Calculated properties

Compound & Symmetry & Method & Remark & Hole eff. mass (directional harmonic avg.) [m0] \\
\hline
Ba$_{3}$O$_{9}$SnTi$_{2}$ & #25 & vdW-DF-C09 & doubtful & 1.211 \\